* Bi<sub>3</sub>Ba(311) surface (Pm-3m), 9.1 Å thick film: HSE12s work function φ 3.25 eV
* orthorhombic nickel germanide(100) surface (Pnma), 10.6 Å thick film: rev-vdW-DF2 work function φ 4.84 eV